DFT results

Q: What does our DFT code (PBE-D3) give for SiH2Cl2, 100 °C?
A: The transition-state energy on oxide is 0.39 eV, the reaction energy on the oxide surface is -0.26 eV and the decimal logarithm of the selectivity in favour of oxide is -6.06.

Task: estimate the r2SCAN result for anhydrous cadmium sulfate (space group Cmcm, no. 63) (gap: HSE06, wavelength: 589, thickness: 500).
Answer: computed Kane energy parameter of the lowest vertical band-to-band transition 0.00 eV

Task: estimate the r2SCAN result for Hg1 I1 Sr1 (space group R-3m, no. 166).
Answer: computed electronic band gap 0.00 eV

Task: estimate the r2SCAN+rVV10 result for the (100) Be1 F3 In1 surface (space group Pca21, no. 29).
Answer: surface energy σ 0.31 J/m²

Task: estimate the DFT code (PBEsol) result for SiO2: α-quartz with 1 C, 1 Na and 1 O added, in charge state +1, structure 41f513.
Answer: energy relative to the initial configuration -0.20 eV

Q: What does r2SCAN+rVV10 give for Al1 I5 Mg2 Te1 (space group Cm, no. 8)?
A: The density is 3.87 g/cm³, the formation energy with respect to competing phases is 108 meV/atom and the E_coh is 2.81 eV/atom.

Task: estimate the r2SCAN result for Co1 Nb1 O6 Sr2 (space group Fm-3m, no. 225).
Answer: density 6.01 g/cm³, formation energy with respect to competing phases -21 meV/atom and E_coh 5.94 eV/atom

Task: estimate the r2SCAN+rVV10 result for Ba11 F4 Te9 (space group R-3m, no. 166).
Answer: formation energy from the elements -2.53 eV/atom

Q: What does r2SCAN give for Al3 Ru2 (space group I4/mmm, no. 139)?
A: The mean atomic volume is 13.5 Å3/atom.

Q: What does RPBE give for Pt on Ir(111) at 10000 Pa and 250 °C?
A: The energy change of the most favourable swap with the second atomic layer is 0.62 eV, the Ea(O + H) is 0.84 eV and the energy barrier for the OH + H reaction is 0.28 eV.

Task: estimate the PBEsol result for Bi1 I4 O4 Y3 (space group Pmm2, no. 25).
Answer: formation energy from the elements -2.35 eV/atom

Q: What does our DFT code (r2SCAN) give for Si-doped Ge(001) with +1% applied strain in Te ambient (Δμ_Te = −0.09 eV)?
A: The γ is 0.231 J/m², the clearing potential Δμ_clear is -0.928 eV, the mean surface stress ⟨f⟩ is -0.420 N/m, the distance in chemical potential to a phase boundary is 0.84 eV and the segregation energy E_seg is -0.0977 eV.

Task: estimate the r2SCAN result for Ag2 Na1 (space group Fd-3m, no. 227).
Answer: density 6.39 g/cm³, formation energy with respect to competing phases -44 meV/atom, E_coh 2.35 eV/atom and total DOS at the Fermi energy 0.27 per eV per atom

Q: What does PBEsol give for LaIr4B4 (space group P42/n)?
A: The formation energy from the elements is -0.58 eV/atom.

Q: What does VASP (PBE) give for MOS stack (gate ZrN, dielectric 1.8 nm HfO2, IL 0.7 nm SiO2) with 3 of the O-plane sites and 4 of the contact-plane sites unoccupied?
A: The threshold voltage is -0.219 V, the log10(JG) is -1.70 A/cm², the channel charge density is 14.9 10¹²/cm² and the EWF is 3.99 eV.

Q: What does VASP (r2SCAN) give for silicon under +0.27% strain with gallium impurities at a concentration of 5×10¹⁶/cm³?
A: The impurity ionization energy is 44.0 meV, the rms radial extent is 2.52 nm and the dopant freeze-out temperature is 144 K.